reactant complex of the gas-phase abstraction Ni(dmap)2 + H → Ni(CH3N(CH3)CHCH(CH3)O)(dmap) + H2, doublet; dmap: 1-dimethylamino-2-propoxide by r²SCAN-D4//ωB97X-D3(BJ) (remark: not checked against measurements) -> ΔH(298 K) relative to separated reactants -114.8 kJ/mol
an intermediate of the gas-phase ligand exchange WCl5 + AlH3 → WHCl4 + AlH2Cl, doublet, with both the old and the new bonds, off the path by PW6B95-D3(BJ)//ωB97X-D3(BJ) (ωB97X-V for some structures) (remark: not checked against measurements; strong spin-orbit coupling is left out) -> ΔH(298 K) relative to separated reactants -149.5 kJ/mol
prereaction complex for gas-phase formation of Ta(NH2NH)I4 and HI from TaI5 and N2H4 by protonolysis, singlet state by PBE0-D3(BJ)//ωB97X-D3(BJ) (remark: not checked against measurements) -> ΔH(298 K) relative to separated reactants -110.8 kJ/mol
reactant complex of the gas-phase reaction Al(CH3CH(CH3)O)(CH3)2 + SiH(NH2)3 → AlH(CH3)2 + Si(NH2)3(OCH(CH3)2), singlet; second reactant: a molecular model of a hydride on nitride; surface modeled: silicon nitride by r²SCAN-D4//ωB97X-D3(BJ) (remark: not checked against measurements) -> ΔH(298 K) relative to separated reactants -111.6 kJ/mol
pre-reaction complex for the gas-phase abstraction reaction AlH(CH3)2 + H → AlH(CH2)(CH3) + H2, calculated as a doublet by ωB97M-V//ωB97X-D3(BJ) (remark: not checked against measurements) -> ΔH(298 K) relative to separated reactants -39.3 kJ/mol
pre-reaction complex of the gas-phase oxidative addition CuCl + CH3CH2I → Cu(C2H5)ClI, singlet state by PBE0-D3(BJ)//ωB97X-D3(BJ) (remark: not checked against measurements) -> ΔH(298 K) relative to separated reactants -122.7 kJ/mol
gas-phase ZrCl4···Al(CH3)3 adduct formed prior to ligand exchange to Zr(CH3)Cl3 and Al(CH3)2Cl, singlet state by PW6B95-D3(BJ)//ωB97X-D3(BJ) (remark: not checked against measurements) -> ΔH(298 K) relative to separated reactants -79.5 kJ/mol
the reactant complex of the gas-phase abstraction SiH(CH3)3 + O → SiH(CH2)(CH3)2 + OH, triplet by ωB97M-V//ωB97X-D3(BJ) (remark: not checked against measurements) -> ΔH(298 K) relative to separated reactants -6.2 kJ/mol